| formula | case | functional | remark | ¹¹⁵In isotropic hyperfine coupling constant [MHz] | principal ¹¹⁵In hyperfine coupling constant of least magnitude [MHz] | ¹¹⁵In hyperfine interaction along the principal axis of second-strongest coupling [MHz] | principal value of A(¹¹⁵In) with the largest magnitude [MHz] |
|---|---|---|---|---|---|---|---|
| amorphous In-Ga-Zn oxide (In:Ga:Zn = 1:3:2) | In atom (neighbours O at 2.05, 2.11, 2.13 and 2.22 Å; nearest metal Ga at 3.11 Å; 2.06 Å from the defect) at an O vacancy with one H 2.4 Å away (charge 0; as H on metal; the missing O was bonded to 2 In, 1 Ga and 1 Zn; the metals nearest to the vacant site are In at 2.0 Å, In at 2.1 Å, Ga at 2.2 Å, Zn at 2.5 Å and Zn at 3.6 Å) | r2SCAN | not checked against measurements; a learned potential made the glass; this method's Ga and In couplings were 30 to 70% too small in two measured radicals; the isotropic part lacks core polarization; this form is never the stable one in HSE06 | 746 | 720 | 721 | 797 |
| amorphous InGaZnO4 of low density (5.53 g/cm³) | In atom (neighbours O at 2.13, 2.17 and 2.17 Å; H at 2.04 Å; nearest metal Ga at 3.35 Å; 2.04 Å from the defect) with the most spin in its sphere at an O vacancy holding one H (charge 0; as H on metal; the missing O was bonded to 4 In; nearest metals In at 2.2 Å, In at 2.3 Å, In at 2.6 Å, In at 2.7 Å and Ga at 3.6 Å) | HSE06 on r2SCAN geometries | not checked against measurements; a learned potential made the glass; this method's Ga and In couplings were 30 to 70% too small in two measured radicals; the isotropic part lacks core polarization; this form is never the stable one in HSE06 | 6664 | 6584 | 6594 | 6815 |